Br2Ti [R3m, No. 160] was studied in HSE06+D3, where its calculated lowest direct bandgap equals 1.259 eV.
Within GGA-PBEsol, TiZn [P4/nmm, No. 129] is found to have a minimum optical phonon frequency ω_min at the Γ point (imaginary modes negative) of 129.7 cm⁻¹.
MgScSe2 [P4/mmm, No. 123] was studied in GGA-PBEsol, where its orientationally averaged ρλ figure of merit equals 15.01 10⁻¹⁶ Ω m², its ρ0λ within the basal plane equals 14.35 10⁻¹⁶ Ω m², its ρλ product along [001] equals 16.55 10⁻¹⁶ Ω m², its Poisson's ratio from the Hill-averaged bulk and shear moduli equals 0.267, its polycrystalline P-wave velocity equals 5.221 km/s and its S-wave velocity of the polycrystalline material equals 2.942 km/s.
IrRuY [Imma, No. 74] was studied in HSE06 hybrid DFT, where its formation energy from the elements equals -0.6 eV atom⁻¹.
Zn2SnGeN4 [I-4] was studied in WC, where its cell volume per atom equals 12 Å^3/atom.
Al5P4As [I-4m2] was studied in GGA-PBEsol (remark: doubtful), where its average electron effective mass equals 0.34 m0.
C3Si5 [R3m, No. 160] (+2% uniaxial strain along [0001]) was studied in MACE-MPA-0 (machine-learned potential), where its minimum optical phonon frequency ω_min at the Γ point (imaginary modes negative) equals 94.12 cm⁻¹.
Ba2CaMoO6 [C2/m, No. 12] was studied in HSE06 hybrid DFT, where its minimum optical phonon frequency ω_min at the Γ point (imaginary modes negative) equals 26.52 cm⁻¹.